First-principles data

1. FeCo3Zn4O8 [Cm]: r2SCAN net magnetization 0.44 Bohr magnetons per atom
2. Fe2Bi2Pb4O13 [Imm2]: PBE+U net magnetization 0.39 Bohr magnetons per atom
3. Zr3Mn8Al [Cm]: PBE net magnetization 0.00 Bohr magnetons per atom
4. CaCu5-type LaNi5: PBE net magnetization 0.22 Bohr magnetons per atom
5. Fe2Co3Au3 [Pmmm]: PBE net magnetization 1.36 Bohr magnetons per atom
6. TiAuCu2 [P4/mmm]: PBE net magnetization 0.13 Bohr magnetons per atom
7. Heusler MnPd2Ge [Fm-3m]: TPSS net magnetization 1.02 Bohr magnetons per atom [measured: saturation moment per atom = 0.8 μB (L21, spontaneous magnetisation at 4.2 or 5 K)]
8. CrMnSi2 [P21]: LDA net magnetization 0.53 Bohr magnetons per atom